First-principles data

compound & space group & method & result \\
\hline
K3P & P63/mmc & r²SCAN+rVV10 & ΔH$_f$ -0.36 eV per atom \\
tetragonal SnTaTi & I4/mmm, tetragonal & r²SCAN & stiffness coefficient c$_{11}$ 152 GPa; stiffness coefficient c$_{12}$ 151 GPa; stiffness coefficient c$_{13}$ 83.7 GPa; stiffness coefficient c$_{33}$ 261 GPa; stiffness coefficient c$_{44}$ 24.6 GPa; stiffness coefficient c$_{66}$ 125 GPa \\
Ag2PbAlF8 & P-1 & r²SCAN & ΔH$_f$ -2.41 eV per atom \\
orthorhombic Ru$_3$CrV$_2$ & Cmmm, orthorhombic & r²SCAN & ΔH$_f$ -0.20 eV per atom \\